1. rock-salt GaTe (Fm-3m): r2SCAN density of states within about 0.2 eV of the Fermi level 0.392 states/eV per atom, mean Fermi velocity 11.49 10⁵ m/s
2. Cd$_{2}$Hg$_{2}$MgS$_{5}$ (Imm2, orthorhombic): HSE06 calculated band gap 1.55 eV
3. Al$_{6}$AsP$_{5}$ (Pmm2, orthorhombic): DD-RSH-CAM calculated smallest direct gap 2.265 eV
4. As$_{5}$Ga$_{4}$In$_{2}$P (P3m1, trigonal): LDA formation energy -0.26 eV/atom
5. K$_{2}$RbSc$_{3}$Te$_{6}$ (Cm, monoclinic): PBEsol shear modulus (Hill average) 18.78 GPa, Young's modulus (Hill average) 47.26 GPa, highest zone-centre vibration of the computed cell 240.5 cm⁻¹, energy of mixing from RbScTe2 and KScTe2 in the R3m structure 1.901 meV/atom, Poisson's ratio (Hill average) 0.258, longitudinal speed of sound in a polycrystal 3.537 km/s
6. AuSn$_{2}$ (Fm$\bar{3}$m, cubic): rSCAN (remark: doubtful) mean Fermi velocity 10.11 10⁵ m/s
7. BrClFr (C2/m, monoclinic), P = 3 GPa: r2SCAN static dielectric constant 8.2
8. Mo$_{2}$Se$_{2}$Te$_{4}$W (P3m1, trigonal), biaxially strained by +2% in the (0001) plane, cell otherwise fixed: LDA energy relative to the unstrained cell 10.15 meV/atom, mean in-plane stress, positive in tension 3.496 GPa